* non-crystalline InGaZnO4 formed by cooling at 270 kelvin per picosecond, O atom (bonded to 2 In and 2 Ga; to 1 In and 2 Ga without the defect; 3.32 Å from the defect) at interstitial H (charge -1; as a hydroxyl; nearest metals Ga at 2.6 Å, Zn at 2.6 Å, Ga at 2.7 Å, Zn at 2.7 Å and In at 3.0 Å): HSE06 on r2SCAN geometries (remark: such values missed their lab check; a learned potential made the glass; it may ionize in a larger cell; metals trap two of the electrons, and in HSE06 such forms are almost never as stable as charge +1; includes a lasting rearrangement of the glass) ¹⁷O quadrupolar coupling constant C_Q 2.36 MHz